Calculated properties

ordered NaMgSb$_{0.75}$P$_{0.25}$ (Cm)
functional: HSE03
remark: doubtful: it includes the strain energy of another functional's geometry
ΔE$_{mix}$ vs. P63mc NaMgP and P63mc NaMgSb: 21.45 meV/atom

Na2Mg2SbP (Cm)
functional: BLYP
remark: doubtful: it includes the strain energy of another functional's geometry
ΔE$_{mix}$ vs. P63mc NaMgP and P63mc NaMgSb: 19.13 meV/atom